Calculated properties

LAK ΔSCF on r²SCAN geometries predicts that an In atom (neighbours O at 2.05, 2.06, 2.14, 2.24, 2.48 and 2.55 Å; nearest metal Ga at 3.05 Å; 2.73 Å from the defect) at interstitial H (charge +1; as a hydroxyl; nearest metals Zn at 2.3 Å, Ga at 2.6 Å, In at 2.6 Å, In at 2.7 Å and Ga at 2.9 Å) in amorphous multicomponent oxide with In, Ga and Zn cations in a mole ratio of 2:3:1 (remark: not checked against measurements; a learned potential made the glass; without the cell's charged background, about 0.2 eV higher per unit of positive charge) has a ΔBE(In 3d) relative to the In mean in the defect-free film of 0.21 eV.
r²SCAN-D4/SMD//B3LYP-D4 with no outer waters predicts that the aqueous conversion of [Y(C10H12N2O8)(H2O)2]⁻ (dodecahedral, singlet, ligand bound by 2 amine N and 4 carboxyl O) to [Y(C10H12N2O8)(H2O)]⁻ (pentagonal bipyramidal, singlet, ligand bound by 2 amine N and 4 carboxyl O) (balanced by liquid water; ligand, in any protonation state: ethylenediaminetetraacetate) (remark: not checked against measurements) has a standard Gibbs free energy change at 25 °C of 11.6 kJ mol⁻¹.
r²SCAN ΔSCF on r²SCAN+rVV10 geometries predicts that a C atom (in a molecule with no bond to the surface; bonded to H and 2 C; one of 4 alike) of intact adsorbed benzotriazole on TMS-functionalized α-cristobalite SiO₂(101) with 2.4 O-TMS and 2.4 OH per nm² (surface coverage 0.61 nm⁻²) (remark: not checked against measurements; one of several forms of this termination) has a core-level C 1s binding-energy shift (relative to C bonded to H and 2 C in gaseous benzotriazole, a mean over 4 such atoms) of -0.69 eV, an initial-state part of the C 1s shift (relative to C bonded to H and 2 C in gaseous benzotriazole, a mean over 4 such atoms) of 0.07 eV and a final-state (screening) part of the C 1s shift (relative to C bonded to H and 2 C in gaseous benzotriazole, a mean over 4 such atoms) of -0.76 eV.
optB88-vdW on rev-vdW-DF2 geometries gives an ordered monolayer of the amine C18H39N (R-NH2 → RNH2*, R = octadecyl) on bare tetragonal SrTiO3(001), TiO2-ended (4.95 molecules per nm², 3 per cell) (remark: this kind of calculation missed its lab check; such changes were mostly too negative) a work function shift relative to the uncoated surface, from the vacuum potential step in the absence of band bending of -2.68 eV.
rev-vdW-DF2 predicts that an ordered monolayer of the carboxylic acid C12H25NO2 (R-COOH → RCOO* + ½ H2, R = 11-aminoundecyl) on bare Co(0001) surface (surface density 3.81 molecules per nm², 1 in each cell) (remark: this kind of calculation missed its lab check; such tilts were far too large) has a chain tilt angle from the surface normal of 46 °.
hybrid DFT (HSE06) predicts that a Mo dopant on a Zn site (MoZn) in ZnO (total spin moment of 1 μB in the +3 charge state and 2 μB in the +2 charge state) (remark: such energies were too low in their lab check) has a classical (Franck-Condon) emission energy for radiative electron capture at charge +3 of 0.38 eV, a vertical absorption energy for exciting an electron from the defect at charge +2 to the conduction band of 2.43 eV, a vertical emission energy for radiative hole capture at charge state +2 of 0.11 eV and a vertical excitation energy from the VBM to the defect level, initial charge state +3 of 2.17 eV.
r²SCAN+rVV10 predicts that a bilayer of α-In2Se3-type In2S3 (fourfold side up) on α-In2Se3-type In2S3 (fourfold side down) with its upper layer shifted 5/12 of the cell's long diagonal from AbBcA AcBbA stacking (under a vertical pressure of 1 GPa, sites lettered from the bottom, anions in capitals, AbBcA BaCcB is at 1/3) (remark: not checked against measurements; a layer's own planes slip at some shifts, so it may keep its form only by symmetry) has an energy (enthalpy) relative to AbBcA BaCcB stacking of 14.99 meV per unit cell, an interlayer distance between facing atomic planes of 2.871 angstrom and a potential step (top vacuum minus bottom vacuum) of 18.3 mV.
PBE0-D3(BJ) on r²SCAN+rVV10 geometries gives the reaction La-O + H2 → La-H + H-O of one molecule with one La-O bond in glassy LaAlO₃ (single typical site, bond length 2.68 Å, first shell of target La: 6 O, of leaving O: 1 Al and 3 La, angles to the bond at O: 92°, 100°, 141°) (remark: a learned potential made the glass; the attacked bond doesn't fully break) a calculated E_g(Γ) at the transition state of 5.21 eV and a calculated Γ-point electronic gap of the cell in the reaction's final state of 5.24 eV.
DD-r²SCAN gives a Mg dopant on a Hf site paired with a Ti dopant on a Hf site (MgHf–TiHf) in monoclinic HfO₂ (total spin moment of 0 μB in the -2 charge state and 1 μB in the -3 charge state) (remark: the pair isn't bound at some charges; such barriers missed their lab check, and real ones can be far lower) a ΔE_b for electron capture, q = -2 (classical, from potential energy curves along the configuration coordinate) of 0.13 eV and a Marcus electron-capture barrier, q = -2 of 0.14 eV.
HSE06 on r²SCAN geometries gives an O atom (bonded to 1 In and 2 Ga; 3.51 Å from the defect) at an O vacancy holding one H (charge +1; as H on metal; the missing O was bonded to 3 In and 1 Ga; nearest metals In at 2.5 Å, In at 2.5 Å, In at 2.7 Å, Ga at 2.7 Å and In at 3.0 Å) in amorphous InGaO_x (In/Ga = 1/1) (remark: such values missed their lab check; a learned potential made the glass; includes a lasting rearrangement of the glass) a C_Q (e²qQ/h) of ¹⁷O of 5.89 MHz.
DFT (r2SCAN) gives V migration by the vacancy mechanism in NbAl3 in I4/mmm (on Al's site, paired with a vacancy of Al) a net Bader charge of the V atom in the transition state of 0.46 e, a μ(V) at the transition state of 1.21 μB, a relaxation volume at the saddle point of -0.9 Å³, a minimum V-Al distance at the transition state of 2.69 angstrom and a minimum V-Nb distance at the transition state of 2.76 angstrom.
rev-vdW-DF2 predicts that SiBr₃N(CH₃)₂* dissociation to N(CH₃)₂* + SiBr₃* on Mo₅Si₃(110)-Si (remark: not checked against measurements) has a Δ_rE for separately adsorbed species of -1.50 eV.
hybrid DFT (HSE06) gives an interfacial N dangling bond backed by three Ga, with F added, in Si₃N₄ on the polar faces of GaN (in the GaN, 1.0 Å away from interface 2 with Si₃N₄, nitrogen face (000-1)) (remark: one site in one model; shallow levels aren't counted; a lower structure may be missing; the passivant doesn't stay bonded at the defect; the defect moves or rebonds away from this site; a nearby site is lower; a lower state of another sort isn't counted; its depth differs with its charge) a thermodynamically stable charge state for E_F at the GaN valence band maximum of 0.00 e and a most stable defect charge when the Fermi energy is at the bottom of the GaN conduction band of -2 e.
DLPNO-CCSD(T)/CBS//B3LYP-D4 plus ωB97M-V/SMD solvation gives Si-Si scission by F⁻(aq) (Si model cluster: SiH(SiH₃)₂-SiH₃) (extra explicit waters: 4, etchant: 1 M, mechanism: associative) (remark: this method missed its lab check; the change with temperature is unreliable) a log10(k_Eyring/s⁻¹) per bond at 80 °C with 1 mol/L etchant of -7.0.
harmonic transition-state theory on rev-vdW-DF2 predicts that the decomposition of chemisorbed or physisorbed RuH₂(PF₃) to surface-bound RuH(PF₃) and H on Al/Ru-terminated RuAl(110) (remark: this method missed its lab check on barriers; a ligand is bound by another atom than usual) has a base-10 logarithm of the forward reaction rate constant in s⁻¹ at 200 °C of 12.4, a base-10 logarithm of the forward reaction rate constant in s⁻¹ at 300 °C of 12.6, a base-10 logarithm of the forward reaction rate constant in s⁻¹ at 400 °C of 12.7 and a log10 of the reverse rate constant in s⁻¹ at 300 °C, per site at unit coverages of 9.3.
DFT (r2SCAN) gives a Ga atom (with a share of the trapped electrons; neighbours O at 1.85, 1.90 and 2.00 Å; nearest metal In at 2.61 Å; 2.61 Å from the defect) at interstitial H (charge -1; as a hydroxyl; nearest metals Ga at 2.3 Å, Ga at 2.4 Å, Ga at 2.6 Å, Ga at 2.7 Å and Ga at 2.8 Å) in amorphous multicomponent oxide with In, Ga and Zn cations in a mole ratio of 1:4:1 (remark: not checked against measurements; a learned potential made the glass; metals trap two of the electrons, and in HSE06 such forms are almost never as stable as charge +1; includes a lasting rearrangement of the glass; without the cell's charged background, about 0.2 eV higher per unit of positive charge; with the core hole its sign may differ) an initial-state contribution to the Ga 1s binding energy shift from the average over Ga atoms in the defect-free film of 0.04 eV and an initial-state gallium 1s core-electron binding energy minus that of the same atom without the defect of -0.20 eV.
optB88-vdW//rev-vdW-DF2 predicts that the reaction CH3CH* → CH2CH* + H* on Hf/N-terminated HfN(100) (remark: not checked against measurements) has a Δ_rE for separately adsorbed species of -0.29 eV.
r²SCAN+rVV10 gives the etch step HBr(g) → Br (on 2 Ga) + H (on 1 O) (HBr splitting its H-Br bond, starting over Ga and O) on bare β-Ga2O3(010) (1.37 nm² cell) (remark: not checked against measurements; the surface is metastable, as it has a lower form) a reaction energy from separated reactants to product of -2.85 eV and an E_product,min − E_reactants for the same dissociation, product bonding not necessarily as written of -2.95 eV.
B2GP-PLYP-D3(BJ)//ωB97X-D3(BJ) gives gaseous Fe(CO)3(py)⁻ (doublet, anion of: tricarbonyl(pyridine)iron) a relative electronic energy of the quartet state (doublet = 0) of 0.33 eV.
hybrid DFT (HSE06) predicts that an N vacancy near the interface of Si₃N₄ on polar Al₀.₂₅Ga₀.₇₅N surfaces (1.2 Å into amorphous Si₃N₄ from interface 1 (metal-polar Al₀.₂₅Ga₀.₇₅N(0001)/Si₃N₄)) (remark: one site in one model; shallow levels aren't counted) has a thermodynamically stable charge state for E_F at the Al₀.₂₅Ga₀.₇₅N valence band maximum of 3 e and a most stable defect charge when the Fermi energy is at the bottom of the Al₀.₂₅Ga₀.₇₅N conduction band of -1 e.
transition-state theory on r²SCAN+rVV10 predicts that Sn_1 on Pt(100) (remark: this method missed its lab check on barriers; the prefactor is assumed, and may be tenfold off) has a surface exchange rate per path for the adatom at 25 °C of 1.7 s⁻¹, a surface exchange rate per path for the adatom at 100 °C of 470 s⁻¹, a surface exchange rate per path for the adatom at 250 °C of 300000 s⁻¹ and a surface exchange rate per path for the adatom at 400 °C of 1.1e+07 s⁻¹.
r²SCAN-D4/SMD//B3LYP-D4 predicts that the SiH(GeH₃)(OH)-GeH₃ + HF₂⁻ + NH₄⁺ reaction (aqueous, Si-Ge cleavage, SiGe cluster model) (3 more waters included explicitly, 1 mol dm⁻³ etchant with its components already associated, proceeds associatively) (remark: this method missed its lab check; the change with temperature is unreliable; ωB97M-V's barriers for Ge and SiGe are far above those from measured etch rates) has a log10 of the Eyring rate constant per bond (s⁻¹) at 80 °C and 1 M preassociated etchant of 3.4.
hybrid DFT (HSE06) gives F on N's site with added H near the interface of Al2O3 on GaN(0001) (in the GaN, 4.7 Å away from interface 1 with Al₂O₃, gallium face (0001)) (remark: one site in one model; its depth differs with its charge; this method missed its lab check) a (+3/+1) charge transition level above the VBM of GaN of 1.38 eV.
ωB97M-V/C-PCM//B3LYP-D4 predicts that Ti–O bond cleavage in Ti(OH)₃-OTi(OH)₃ (a cluster model of TiO₂) by HF in aqueous solution (no added explicit water, 1 mol L⁻¹ etchant, pathway initiated by coordination of the incoming group at the metal) (remark: this method missed its lab check; includes the metal's uptake of water; the metal may hold too few waters; forms with a further bridge, which can be much lower, were left out) has a ΔG of the product complex vs. separated reactants (25 °C) of -1.4 kJ mol⁻¹.
hybrid DFT (HSE06) predicts that a substitutional As atom paired with a Ge vacancy (AsGe–VGe) in Ge (at the measured lattice, charge -2, spin 1/2, about Cs symmetry, nucleus: Ge with 4 Ge at 2.45 to 2.46 Å, 4.31 Å from the atom with the most spin, mean of 2 alike) (remark: probably depends on the cell's size; sensitive to the k-mesh; the isotropic part lacks core polarization) has a ⁷³Ge principal hyperfine coupling constant of smallest magnitude of -3.21 MHz, a germanium-73 hyperfine tensor eigenvalue with the middle absolute value of -3.28 MHz and a ⁷³Ge principal hyperfine coupling constant (largest in magnitude) of -6.36 MHz.
r²SCAN+rVV10 predicts that a top Zr atom (originally bonded to 6 F) carrying 3 H (the surface has 3 F fewer) on amorphous ZrF4 (1.39 nm² cell) (remark: one site of one small amorphous model) has a Bader charge on Zr of 2.64 e, a combined Bader charge of the ligands of -1.59 e, a displacement of the Zr atom away from the surface of -0.40 angstrom, a shortest Zr–surface bond length of 2.03 angstrom and a number of bonds anchoring the zirconium atom to the surface that remain of 3.
ωB97M-V/SMD//B3LYP-D4 gives the aqueous-phase silicon–germanium bond oxidation of SiH₂(OH)-GeH₃ (a model cluster for SiGe) with H₂O₂ as the oxidant and F⁻ present (stepwise oxidation mechanism, with 3 additional explicit waters, etchant as a preformed complex at 1 M) (remark: this method missed its lab check; the change with temperature is unreliable; ωB97M-V's barriers for Ge and SiGe are far above those from measured etch rates) an overall free-energy barrier ΔG‡ (80 °C, largest climb from the reactants or any earlier minimum) of 77.5 kJ mol⁻¹ and a log10 of the Eyring rate constant per bond (s⁻¹) at 80 °C and 1 M preassociated etchant of 1.4.
r²SCAN ΔSCF predicts that a vacancy of Te next to a vacancy of Te in zinc-blende CdTe in F-43m (charge 0, atom: Te with 4 Cd at 2.81 to 2.99 Å, 4.5 Å from the defect) (remark: such values missed their lab check, which had only other elements) has a ΔBE(Te 3d) vs. defect-free bulk of -0.22 eV, an initial-state contribution to the Te 3d core-level shift relative to the perfect crystal of -0.18 eV and a final-state relaxation contribution to the Te 3d BE shift from the perfect-lattice value of -0.04 eV.
HISS predicts that Sb on Si's site near the interface of nitrided SiO2 on the polar faces of 4H-SiC (3.1 Å from interface 1 into the 4H-SiC, Si-face (0001) 4H-SiC in contact with nitrided SiO₂) (remark: one site in one model; shallow levels aren't counted) has a favoured charge state with the Fermi energy at the 4H-SiC VBM of 1 e and a thermodynamically stable charge state with the Fermi level at the 4H-SiC CBM of -1 e.
PBEsol on r²SCAN geometries predicts that the Co interstitial (Coᵢ) in cubic ZrC in Fm-3m (remark: not checked against measurements) has a Co defect formation energy (reference: elemental bulk Co) of 5.09 eV.
RPBE gives La-doped Σ7 (321)[-111] symmetric tilt grain boundary in bcc Mo (one solute per 0.93 nm² of boundary area) (remark: only its sign in r2SCAN was checked against measurements) a Rice-Wang change in work of separation per solute atom, solute at its most stable site on either fracture surface (negative if embrittling) of -2.46 eV.
r²SCAN on HSE06 geometries predicts that a C dopant on an O site paired with an Y dopant on a Zr site (CO–YZr) in HfZrO₄ in Pc (ferroelectric orthorhombic phase with alternating (001) planes of Hf and Zr, q = 0, S = 1/2, at the O site neighboring 2 Hf and 1 Zr at 2.11 Å on average, near-C1 symmetry) (remark: this charge is never the stable one) has a sum of C atomic spin populations of 0.64 electrons, a sum of Hf atomic spin populations of 0.06 electrons, a sum of O atomic spin populations of 0.23 electrons, a sum of Y atomic spin populations of 0.05 electrons and a sum of Zr atomic spin populations of 0.02 electrons.